Within r2SCAN, hexagonal LiHg3 (P6_3/mmc) (ε_biax = +1.2% in the (0001) plane) is found to have a density of states within about 0.2 eV of the Fermi energy of 0.290 states/eV per atom.

Within HSE06@PBE, a sheet of MoSSe (remark: doubtful) is found to have a CBM depth below vacuum of 3.12 eV.

rhombohedral CdZnSi2O6 (R3) was studied in PBEsol, where its me* equals 0.32 m0.

Within PBE, hexagonal Li2MnV3O8 (P6_3mc) is found to have a net spin moment of 0.57 Bohr magnetons per atom.